When Ti on Ga's site at the antiphase boundary on (110) in GaP in F-43m (after sliding sideways from the ideal structure, charge +1) is calculated with HSE06 on r2SCAN geometries (VASP) (remark: not checked against measurements), the E$_{seg}$ at the site nearest the fault plane, negative for binding is 0.545 eV and the ΔE$_{seg}$ (most favorable site near the fault, negative = segregation favored) is -0.061 eV.
When the gas-phase reaction W(OH)5 → W(OH)4 + OH is calculated with PBE0-D3(BJ) (remark: not checked against measurements), the BDE_298 is 396.8 kJ/mol and the reaction entropy at 298 K and 1 bar is 150 J/(mol K).
We ran scalar-relativistic r2SCAN on the C + P system (two neutral atoms in free space) (different orbitals for different spins, lowest state found) and found that its N$_α$ − N$_β$ at R = 1.3 Å is 1 and its N$_α$ − N$_β$ at R = 1.4 Å is 1.
When a Cl atom (bonded to 3 Cu of the surface; one of 2 alike) of reacted InCl3 (split into ClIn (on Cu) and 2 × Cl (on Cu)) on uncovered (111) face of copper (adsorption density 1.14 nm⁻²) is calculated with PBEsol ΔSCF on r2SCAN+rVV10 geometries (remark: not checked against measurements; other products may be lower), the ΔBE(Cl 2p3/2) vs. Cl bonded to In in InCl$_3$(g) (adsorbate-free surface work function Φ added) is -2.69 eV.
When the gas-phase reaction SeMeCl → SeCl + Me is calculated with a collision-limit estimate on PBE0-D3(BJ) (remark: not checked against measurements), the upper-bound log10 k(p→∞) at 200 °C, with k in s⁻¹ is -11.0, the upper-bound log10 k(p→∞) at 300 °C, with k in s⁻¹ is -6.1 and the upper-bound log10 k(p→∞) at 400 °C, with k in s⁻¹ is -2.6.
When a single H$_2$ molecule in an interstitial position in amorphous 1:5 In-Zn oxide (averaged over sites neighbouring voids) is calculated with HSE06 + transition-state theory with r2SCAN prefactors (remark: a learned potential made the glass; not checked against measurements), the decimal logarithm of the per-second rate of the lowest-barrier step from H$_2$ to a metal-bonded H plus a hydroxyl group at 100 °C, charge 0 is 6.4, the decimal logarithm of the per-second rate of the lowest-barrier step from H$_2$ to a metal-bonded H plus a hydroxyl group at 250 °C, charge 0 is 8.0 and the decimal logarithm of the per-second rate of the lowest-barrier step from H$_2$ to a metal-bonded H plus a hydroxyl group at 400 °C, charge 0 is 8.9.
When a pair made of the H interstitial and the H interstitial in rhombohedral lanthanum aluminium oxide in R-3c, No. 167 (minimum-energy configuration at every charge state) is calculated with DFT (r2SCAN) (remark: rough, as the host's stress is far from linear; not checked against measurements), the pressure derivative of the (+2/0) level position above the valence-band maximum is -1 meV/GPa and the d[E$_C$ − ε(+2/0)]/dP is -5 meV/GPa.
When substitutional Mg on the Cu site in Cu$_2$O (red copper oxide) in Pn-3m, No. 224 (minimum-energy configuration at every charge state) is calculated with DD-r2SCAN (remark: not checked against measurements), the E(+/0) - E$_{VBM}$ is 1.34 eV, the pressure derivative of the (+1/0) level position above the valence-band maximum is 10 meV/GPa and the d[E$_C$ − ε(+1/0)]/dP is 11 meV/GPa.
When a rearranged form of fluorinated β-Ga2O3(010), with terminal F and bridging F (in-plane supercell area: 1.37 nm2) is calculated with r2SCAN+rVV10, the energy of the highest occupied electronic state in the slab's upper half, with the vacuum level at zero is -9.55 eV and the conduction band edge of the slab's upper half on the absolute (vacuum) scale is -6.12 eV.
When a low-density a-InGaZnO$_4$ model with ρ = 4.75 g·cm⁻³ (undefected) is calculated with LAK on r2SCAN geometries (remark: such values missed their lab check; a learned potential made the glass), the mean size of the quadrupole coupling C_Q of ⁶⁷Zn (highest of 8 quenched samples) is 32.6 MHz, the scatter (1σ) of the mean size of the quadrupole coupling C_Q of ⁶⁷Zn (over 8 quenched samples) is 2.6 MHz, the mean size of the quadrupole coupling C_Q of ⁷¹Ga (mean over 8 quenched samples) is 17.5 MHz, the mean size of the quadrupole coupling C_Q of ⁷¹Ga (lowest of 8 quenched samples) is 16.3 MHz, the mean size of the quadrupole coupling C_Q of ⁷¹Ga (highest of 8 quenched samples) is 18.7 MHz and the scatter (1σ) of the mean size of the quadrupole coupling C_Q of ⁷¹Ga (over 8 quenched samples) is 0.9 MHz.
When the reaction ZrCl2* + F* + SiCl4(g) → ZrCl3* + SiFCl3(g) at the added Zr atom (originally bonded to 6 F) on β-ZrF$_4$(100) decorated with a single ZrF$_4$ unit (in-plane supercell area: 1.54 nm2) is calculated with HSE06-D3(BJ)//r2SCAN+rVV10 (remark: not checked against measurements), the ΔE of ligand uptake is -0.30 eV.
We ran r2SCAN+rVV10 on cerium-doped Hf$_{0.5}$Zr$_{0.5}$O$_2$ in the polar Pca2_1 phase, Ce on 3.12% of cation sites (0 GPa, Zr$_{16}$Hf$_{15}$CeO$_{64}$ quasirandom supercell, single configuration) (remark: not checked against measurements) and found that its average high-frequency dielectric constant ε$_∞$ is 4.97.
We ran HISS on interstitial H near the interface of SiO2 on the polar faces of 4H-SiC (1.0 Å into the 4H-SiC from interface 1, the Si face, (0001), of 4H-SiC against SiO2, bonded to 1 C + 1 Si at charge +1, bonded to 3 Si at charge -1) (remark: one site in one model; its depth differs with its charge; the same calculation in HSE06 missed its lab check) and found that its U_eff = E(q+1) + E(q−1) − 2E(q) at q = 0 is -1.20 eV.
We ran LAK on r2SCAN geometries on an In atom (bonded to 5 O; to 6 O without the defect; 2.67 Å from the defect) at interstitial H (charge -1; as H on metal; nearest metals Zn at 1.7 Å, Zn at 1.8 Å, In at 2.7 Å, Zn at 2.7 Å and Zn at 2.9 Å) in amorphous In-Zn-O with In:Zn = 1:3 (remark: such values missed their lab check, which had only other elements; a learned potential made the glass; usually not the lowest form at this charge) and found that its quadrupole coupling constant C_Q of ¹¹⁵In is -265 MHz.
When a polar o-phase (Pca21) ZrO$_2$ (101) film with 8 layers of metal ions and vacuum on both sides (bulk P ∥ c, 1 HCl/face taken up in a 37 Å² cell, P+ and P− faces as cut) is calculated with r2SCAN+rVV10 (remark: not checked against measurements; the film left that phase as it relaxed, and what it became depends on the search), the mean bond length of Cl bound to 1 cation (at the polarization's negative face) is 2.55 Å, the mean Bader charge of Cl bound to 1 cation (at the polarization's negative face) is -0.72 e, the average M–O_3c bond length on the negative polar face is 2.10 Å, the Bader charge averaged over O atoms bound to 3 cations on the face with negative polarization charge is -1.30 e, the average length of the bond from OH to its 1 coordinating metal ion at the negative polar termination is 1.93 Å and the mean Bader charge of OH ligands bound to 1 cation on the face at the negative end of the polarization is -0.63 e.
We ran DFT (r2SCAN) on an O atom (bonded to 2 Ga at 1.77 to 1.79 Å) in amorphous Ga-Zn-O with Ga:Zn = 5:1 (quenched, defect-free, sample ID 2) (remark: such values missed their lab check; a learned potential made the glass) and found that its ¹⁷O NMR quadrupolar coupling parameter C_Q is -5.08 MHz and its EFG asymmetry parameter η is 0.83.